Calculated properties

At the r2SCAN+rVV10 level, Br6Se2Zr3 in P-3m1 (non-spin-polarized) shows an energy of formation of -1.57 eV per atom.